DFT results

Compound, Space group, Theory, Remark, "Electrical resistivity due to phonon scattering at 373 K, current along a [μΩ cm]", ρph along the c axis at 373 K [μΩ cm], "Phonon-limited electrical resistivity at 373 K, averaged over directions [μΩ cm]"
tetragonal LaCu₂Si₂, I4/mmm, PBEsol + Boltzmann transport, the same calculation in r2SCAN missed its lab check, 15.7, 15.0, 15.4